A Co interstitial defect (Co_{i}) in h-boron nitride was studied in DD-RSH-CAM (remark: a lower state may be missing; less sure for a partly filled d or f shell; this method missed its lab check), where its ε(2+/1+) − E_v equals 1.88 eV, its E_c − ε(2+/1+) equals 4.85 eV, its ε(1+/0) − E_v equals 5.84 eV, its E_c − ε(1+/0) equals 0.89 eV, its ε(0/1-) − E_v equals 6.42 eV and its E_c − ε(0/1-) equals 0.31 eV.
H interstitial in amorphous In-Ga-Zn-O (In:Ga:Zn = 1:3:6) (N = 154 atoms, sample 6) was studied in DFT (r2SCAN) (remark: a learned potential made the glass; not checked against measurements; the RPA puts such levels lower in energy), where its (+1/-1) CTL below the CBM (minimum-energy site for each charge, hydridic H only at -1) equals -0.77 eV and its defect level +1/-1 below E_C (positive = below the CBM), with each charge state at its minimum-energy site equals -0.51 eV.
An S atom (in C2H5S; bonded to C, and to 2 Zn of the surface) of the adsorbed product of the step OH* + EtSH → SEt* + H2O on hydroxylated (0001) surface of wurtzite ZnO with 5.6 bridging OH groups per nm² (surface coverage 0.92 nm⁻²) was studied in PBEsol ΔSCF on r2SCAN+rVV10 geometries (remark: its lab check passed, but had no case like this; the slab has an unscreened polarization field; the slab's own field lowers the top's lines by roughly 0.2 eV against the substrate's; the product may have lower forms), where its S 2p3/2 XPS binding energy referred to the vacuum level of the surface before adsorption and calibrated to a single measured peak equals 165.50 eV.
anatase-phase TiO2 with 1 Ba substituted for Ti and 2 H inserted interstitially in a cell of 8 formula units (most stable arrangement identified, P1 cell fully relaxed at 0 GPa, ideal anatase axis convention with a ≤ b) was studied in DFT (PBEsol) (remark: the same calculation in PBEsol on the r2SCAN+rVV10 structure missed its lab check; its symmetry isn't settled), where its ε_∞,aa equals 5.78, its bb component of the electronic dielectric tensor equals 5.85 and its high-frequency dielectric constant along c equals 5.45.
Within DFT (r2SCAN), a Zn atom (bonded to 4 O; to 5 O without the defect; 2.44 Å from the defect) at an O vacancy holding one H (charge +1; as H on metal; the missing O was bonded to 1 In, 1 Ga and 2 Zn; nearest metals Ga at 1.9 Å, Zn at 2.3 Å, Zn at 2.4 Å, In at 2.5 Å and Zn at 3.2 Å) in InGaZnO4 (amorphous) (remark: such values missed their lab check; a learned potential made the glass) is found to have a ⁶⁷Zn quadrupole coupling constant (C_Q) of -31.0 MHz and an asymmetry parameter η of the electric field gradient tensor of 0.79.
Within ωB97M-V/SMD//B3LYP-D4 with no outer waters, aqueous [Mn(OH)4(H2O)2]⁻ (octahedral, quintet) (remark: a structure keeps a stray imaginary mode) is found to have a WBI of the Mn–O(hydroxide) bond of 0.47 and a Mn–O(water) Wiberg bond order of 0.09.
Within RPBE, the Σ59 (7-13)[11-2] symmetric tilt grain boundary in rock-salt TaC (remark: not checked against measurements) is found to have a work of separation, W_sep of 2.48 J m-2.
A surface O atom (bonded to 3 Ru, and to Mo of the adsorbate; 0.1 Å above the adsorbate-free surface's top heavy atom) beside intact adsorbed MoF6 on Ru(0001), with a quarter layer of O in hcp hollows (2×2) (coverage 0.99 per nm²) was studied in r2SCAN ΔSCF on r2SCAN+rVV10 geometries (remark: its lab check passed, but had no case like this; partly dissociated, with a bond stretched by over 18%), where its O 1s XPS peak position on a Fermi-referenced binding-energy scale calibrated with one measured line equals 530.57 eV.
Within B2GP-PLYP-D3(BJ)//ωB97X-D3(BJ), the electron-attachment-induced fragmentation of vapor-phase CoBr(CO)3 into Co(CO)3⁻ and neutral Br (remark: not checked against measurements; the double hybrid and the other functionals disagree; a ground state's spin is unsure) is found to have a thermodynamic threshold (T = 0 K) of -1.73 eV.
NH3 adsorbed on a full inhibitor layer of acetic acid (bound by AcOH → C2H3O2* + ½ H2; 6.7 per nm²) on Cu (111), bare (lateral cell area 1.48 nm², under 10 Pa of gas) was studied in transition-state theory on r2SCAN+rVV10 (remark: this method missed its lab check on layers' densities and losses; includes a rearrangement of the surface), where its log10 of the equilibrium site occupancy (fraction of sites) by the intact molecule at 250 °C, neglecting reactions equals -8.6.
the decomposition of surface-bound N(CH3)2 to surface-bound CH3NCH2 and hydrogen adatom on W(110) was studied in harmonic transition-state theory on r2SCAN+rVV10//rev-vdW-DF2 (remark: the same calculation in rev-vdW-DF2 missed its lab check on barriers), where its log10 of the forward rate constant in s⁻¹ at 200 °C equals 8.6, its log10 of the forward rate constant in s⁻¹ at 300 °C equals 9.3, its log10 of the forward rate constant in s⁻¹ at 400 °C equals 9.8 and its log₁₀(k_−1/s⁻¹), reverse step, per site with θ = 1 for each reacting adsorbate, T = 300 °C equals -1.6.
The reaction GeH2(g) + H* → GeH3* (insertion in a surface bond) at a surface Si atom at a step's edge on Si(001)-(2×1):H with non-rebonded SB steps (4.73 nm² slab cell) was studied in HSE06-D3(BJ)//r2SCAN+rVV10 (remark: not checked against measurements), where its adsorption energy prior to reaction, negative for binding equals -1.09 eV and its reaction energy with the separated reactants as the zero of energy, to the product equals -2.19 eV.
A surface O atom (bonded to 2 Hf, and to Si of the adsorbate; 0.1 Å above the adsorbate-free surface's top heavy atom) beside reacted SiH4 (split into SiH3 (on O) and H (on Hf)) on clean monoclinic HfO2(-111) slab (surface coverage 0.76 nm⁻²) was studied in HSE06 ΔSCF on r2SCAN+rVV10 geometries (remark: its lab check passed, but had no case like this; other products may be lower), where its O 1s XPS binding energy referred to the vacuum level of the surface before adsorption and calibrated to a single measured peak equals 535.88 eV and its O 1s relative binding energy (substrate line set to zero) equals 0.40 eV.
a free-standing (011) film of 8 cation layers cut from monoclinic (P21/c) ZrO2 (with 1 H2O taken up on each face per 38 Å² cell) was studied in r2SCAN+rVV10 (remark: the same calculation in HSE06 missed its lab check; sensitive to the arrangement of H; the k-mesh can miss a band edge), where its mean bulk-based ionization potential (IP) of the top and bottom surfaces equals 6.16 eV.
N on the O sublattice at the 180° domain boundary on (010) in polar orthorhombic HfO2 (Pca2_1, No. 29) (4-coordinate O site, defect at (0.25, 0.25, 0.25) of the nonpolar prototype cell, charge state -1, one per 53 Å² of a wall that preserves the tetragonal pattern and polar-layer registry and moves with each O staying in its cation tetrahedron) was studied in HSE06 on r2SCAN+rVV10 geometries (remark: not checked against measurements), where its barrier to domain-wall motion in the defect-free reference, same wall area equals 0.254 eV.
Mo on Li's site in ferroelectric LiNbO3 in R3c was studied in DD-RSH-CAM (remark: less sure for a partly filled d or f shell), where its ε(3+/2+) − E_v equals 3.75 eV and its E_c − ε(3+/2+) equals 2.55 eV.